Computed values

GGA-PBEsol predicts that CrCo<sub>4</sub>Ga<sub>3</sub> (P4/mmm) has a compression modulus of 209 GPa.
GGA-PBEsol gives Al<sub>2</sub>Cu<sub>3</sub> (R-3m) a compression modulus of 124 GPa.
PET-OMat-S (machine-learned potential) gives AgIrRh<sub>4</sub>Ni<sub>2</sub>Al<sub>8</sub> (Imm2) a compression modulus of 169 GPa.
Stillinger-Weber (force field) gives Cd<sub>2</sub>Zn<sub>3</sub>SSe<sub>4</sub> (R3m) a compression modulus of 64 GPa.
PET-OMAD-S (machine-learned potential) gives CuTa<sub>4</sub>W<sub>5</sub> (P4/mmm) a compression modulus of 233 GPa.
GGA-PBEsol gives Sc<sub>8</sub>Ge<sub>4</sub>TeSe<sub>3</sub> (R-3m) a compression modulus of 80 GPa.
PET-OMat-S (machine-learned potential) predicts that Ca<sub>2</sub>Cd<sub>3</sub>Cu<sub>2</sub> (C2/m) has a compression modulus of 47 GPa.
PET-MAD-S 1.6 (machine-learned potential) predicts that Pd<sub>3</sub>Zn<sub>2</sub>In (P4/mmm) has a compression modulus of 125 GPa.
rVV10 predicts that NbW3Se7Te (P3m1) has a compression modulus of 47 GPa.
PET-OMat-S (machine-learned potential) predicts that V4AlGa (Cmmm) has a compression modulus of 152 GPa.
PET-OMat-S (machine-learned potential) predicts that Mg<sub>3</sub>Cd<sub>2</sub>BeSe<sub>6</sub> (P3m1) has a compression modulus of 47 GPa.
SevenNet-0 (machine-learned potential) predicts that FePtAl2 (P4/mmm) has a compression modulus of 188 GPa.
r²SCAN gives Pd<sub>5</sub>Cu<sub>3</sub> (P4/mmm) a compression modulus of 176 GPa.
r²SCAN gives HfMo<sub>5</sub> (Cmmm) a compression modulus of 234 GPa.
PET-MAD-S 1.6 (machine-learned potential) predicts that CdYCu<sub>4</sub> (F-43m) has a compression modulus of 98 GPa.
SevenNet-l3i5 (machine-learned potential) predicts that Cd<sub>2</sub>NiO<sub>3</sub> (P-3m1) has a compression modulus of 161 GPa.